First-principles data

We ran optB86b-vdW+SOC on Ni4N in Pm-3m (-2.4% biaxial strain in the (001) plane, other dimensions held) and found that its density of states within about 0.2 eV of the Fermi level is 1.524 states/eV per atom, its largest spin moment on one atom is 0.575 μB and its largest orbital moment on one atom, in size is 0.081 μB.